F/Rh(111) with 16.1 F atoms nm⁻² adsorbed on the originally clean surface, 0.75 nm² slab cell
functional: r2SCAN+rVV10
remark: a rebuilt layer, which a real surface needn't reach; from a provisional projection; r2SCAN+rVV10's magnetism here may be an artefact
mean ICOHP of the intact back bonds to Rh before the modification (lifted surface Rh bonded to 4 F of the added atoms): -1.31 eV
mean ICOHP of the intact back bonds to Rh after the modification (lifted surface Rh bonded to 4 F of the added atoms): -0.94 eV